Simulation summary

formula; symmetry; case; theory; remark; result
low-density a-InGaZnO4 model with ρ = 5.24 g·cm⁻³; -; "O atom (bonded to 2 In and 2 Zn; 3.93 Å from the defect) at interstitial H (charge -1; as a hydroxyl; nearest metals In at 2.6 Å, Zn at 2.6 Å, Ga at 3.0 Å, Ga at 3.0 Å and Ga at 3.1 Å)"; HSE06 on r²SCAN geometries; "such values missed their lab check; a learned potential made the glass; metals trap two of the electrons, and in HSE06 such forms are almost never as stable as charge +1"; ¹⁷O quadrupolar coupling constant C_Q -1.43 MHz
hexagonal Bi2Nb3S6; P6_3/mcm, #193; r2SCAN structure; LAK; -; "ballistic-limit conductance per cross-sectional area, current crossing the (0001) plane 0.131 ×10¹⁵ S/m²; ballistic-limit conductance per cross-sectional area, current crossing the (10-10) plane 0.236 ×10¹⁵ S/m²; ballistic-limit conductance per cross-sectional area, current crossing the (11-20) plane 0.238 ×10¹⁵ S/m²; ballistic-limit conductance per cross-sectional area, current crossing the (10-11) plane 0.239 ×10¹⁵ S/m²"